Formula	Space group	System	Functional	Remark	Result
gaseous CrBr3	-	name: chromium tribromide	binary-encounter-Bethe (BEB) theory on G0W0 levels//ωB97X-D3(BJ)	not checked against measurements	total electron-impact ionization cross section at the peak 15.7 Å²; electron energy at which the ionization cross section peaks 67 eV
diamond cubic Si	-	substitutional gold neighboring substitutional antimony (AuSi–SbSi), charge 0, spin 1, about C3v symmetry, nucleus: Si with 3 Si at 2.31 to 2.35 Å and 1 Au at 2.39 Å, 2.39 Å from the atom with the most spin, mean of 3 alike	DD-PBE0 on HSE06 geometries	the ground state is unsure; the isotropic part lacks core polarization	Fermi-contact hyperfine coupling a for silicon-29 -41.0 MHz; anisotropic ²⁹Si hyperfine constant b (A∥ = a + 2b) -13.8 MHz
isolated In atom adsorbed at the B-type ledge of Ir(111) (triangular microfacet geometry)	-	-	transition-state theory on r²SCAN+rVV10	this method missed its lab check on barriers; the program warned about an electronic state	hopping rate per path for step descent at 25 °C 1.9e+09 s⁻¹; hopping rate per path for step descent at 100 °C 6.9e+09 s⁻¹; hopping rate per path for step descent at 250 °C 2.9e+10 s⁻¹
the reaction CH3CH(CH3)OH* → CH3CH(CH3)O* + H* on Si/Ti-terminated Ti5Si3(0001)	-	-	optB88-vdW//rev-vdW-DF2	the same calculation in rev-vdW-DF2 missed its lab check; the program warned about an electronic state; the saddle is mainly another motion than the bond's breaking	activation energy from the adsorbed reactant 0.13 eV; saddle-point energy with respect to the gaseous reactant -1.14 eV
α-cristobalite SiO$_2$(101) with a single-silanol surface concentration of 4.9 × 10¹⁴ cm⁻²	-	reaction O-Ge(OMe)3* + H2O → O-Ge(OH)(OMe)2* + MeOH (co-reactant's ligand exchange; following O-H* + Ge(OMe)4 → O-Ge(OMe)3* + MeOH; the grafted Ge is bonded to one O of the surface), 1.63 nm² cell	RPBE//r²SCAN+rVV10	not checked against measurements	energy of adsorption of the unreacted species (exothermic taken as negative) -0.39 eV; energy of reaction ΔE$_r$ (reactants and products both separated) -0.02 eV; net energy change from isolated reactants to isolated products at the most favorable site examined -0.08 eV; net energy change for adsorption plus surface reaction, starting from separated reactants and excluding product desorption -0.31 eV; gaseous product desorption energy 0.29 eV
amorphous InGaZnO$_4$ generated with a cooling rate of 270 K/ps	-	O atom (of a hydroxyl; neighbours In at 2.10 Å (which has 5 O), Zn at 2.14 Å (4 O), Zn at 2.23 Å (4 O); H at 0.975 Å; 0.97 Å from the defect) at interstitial H (charge +1; as a hydroxyl; nearest metals Zn at 2.3 Å, Zn at 2.6 Å, In at 2.7 Å, Ga at 2.7 Å and Zn at 2.7 Å)	r²SCAN ΔSCF	a learned potential made the glass; without the cell's charged background, about 0.2 eV higher per unit of positive charge	E$_B$(O 1s) − ⟨E$_B$(O 1s, defect-free film)⟩ 1.51 eV
pristine Ni(111)	-	ordered monolayer of the amine C10H6F17N (R-NH2 → RNH2*, R = 1H,1H,2H,2H-perfluorodecyl), 2.75 molecules per nm², 1 per cell	rev-vdW-DF2	this kind of calculation missed its lab check; such tilts were far too large	tail-group tilt (from surface normal) 47 degrees
C	Fd-3m	S on C's site next to interstitial H, charge -1, Cs symmetry	HSE06 at r²SCAN's lattice	-	d(H–S) at the defect 1.280 angstrom
monoclinic ZrO$_2$	P2$_1$/c, #14	lanthanum on the zirconium site neighboring hydrogen in an interstitial position ($\mathrm{La_{Zr}}$–$\mathrm{H_{i}}$), charge -2	r²SCAN	such values missed their lab check	initial-state O 1s core-level binding energy shift relative to the pristine crystal for an atom 3.0 Å from the defect center -0.31 eV; initial-state ΔE$_B$(O 1s), defective minus perfect crystal, for a single atom 3.2 Å from the defect centre (lower signed value of 2 site types there) -0.54 eV; initial-state O 1s core-level binding energy shift relative to the pristine crystal for an atom 3.2 Å from the defect center (higher value of 2 inequivalent site types at that distance) -0.30 eV; initial-state O 1s core-level binding energy shift relative to the pristine crystal for an atom 3.5 Å from the defect center -0.45 eV; initial-state O 1s core-level binding energy shift relative to the pristine crystal for an atom 3.6 Å from the defect center -0.44 eV; initial-state O 1s core-level binding energy shift relative to the pristine crystal for an atom 3.7 Å from the defect center -0.55 eV
B1 MgO	-	titanium on the magnesium site neighboring hydrogen in an interstitial position ($\mathrm{Ti_{Mg}}$–$\mathrm{H_{i}}$), charge -1, C3v symmetry, local vibrational mode: the 2nd highest of 2, 2-fold degenerate	r²SCAN	-	harmonic frequency shift on replacing the defect's hydrogen with deuterium -455.3 cm⁻¹; harmonic H/D frequency ratio with the defect's H replaced by D 1.391
gaseous Cr(CO)5(N2)	-	name: pentacarbonyl(dinitrogen)chromium	ωB97M-V//ωB97X-D3(BJ)	-	Cr 3d contribution to the orbital from which the electron is removed in vertical ionisation 70 %; O 2p contribution to the orbital from which the electron is removed in vertical ionisation 15 %; C 2p contribution to the orbital from which the electron is removed in vertical ionisation 9 %; N 2p contribution to the orbital from which the electron is removed in vertical ionisation 4 %; root-mean-square (RMS) radius of the orbital from which the electron is removed in vertical ionization 1.7 angstrom
beta-Si$_3$N$_4$	-	scandium on the silicon site (ScSi), charge 0, spin 1/2, about Cs symmetry, nucleus: Si with 4 N at 1.71 to 1.74 Å, 1.74 Å from the atom with the most spin, the higher in isotropic coupling's size of 2 such	PBEsol on HSE06 geometries	the isotropic part lacks core polarization	Fermi-contact hyperfine coupling a for silicon-29 16.1 MHz; anisotropic ²⁹Si hyperfine constant b (A∥ = a + 2b) -0.18 MHz